Q: What does SevenNet-0 (machine-learned potential) give for La3S4Sc (#221)?
A: The ΔH_f is -2.0 eV atom⁻¹.

Q: What does SevenNet-l3i5 (machine-learned potential) give for Ge2LaPtSi (#107)?
A: The ΔH_f is -0.8 eV atom⁻¹.